formula & functional & distance to the nearest Ru atom (at the easiest hop's saddle) [Å] & height above the clean surface's outermost atom (at the easiest hop's saddle) [Å] & Bader charge (at the easiest hop's saddle) [e] & magnitude of its Hirshfeld spin moment (at the easiest hop's saddle) [μB] \\
\hline
a single Co adatom on Ru(0001) & r²SCAN+rVV10 & 2.39 & 1.91 & 0.24 & 2.22 \\